Calculated properties

[DD-RSH-CAM] 2H-tungsten diselenide, Bᵢ defect: nearest-neighbour B–W distance, charge state +1 = 1.99 Å, nearest-neighbour B–W distance, charge state 0 = 2.04 Å, nearest-neighbour B–W distance, charge state -1 = 2.12 Å